First-principles data

TiTaGe2Si2 [C2] | DFT (r2SCAN) | electron-phonon coupling constant λ 0.271 | electrons' mean free path at 300 K 14.48 nm